* Al1 N2 Sc1 (space group No. 59), under uniaxial strain of +1.5% in the [100] direction: DD-RSH-CAM calculated E_g 2.32 eV
* Co1 Pd1 V6 (space group No. 200): BEEF-vdW calculated E_g 0.00 eV
* Pb1 S1 (space group No. 11), 1.5 GPa: HSE06 calculated E_g 1.14 eV [expt.: Pb1 S1 (cubic, Fm-3m) at ambient pressure: band gap = 0.41 eV (298 K)]
* Hg1 Mg1 Te2 (space group No. 156): B1WC calculated E_g 1.08 eV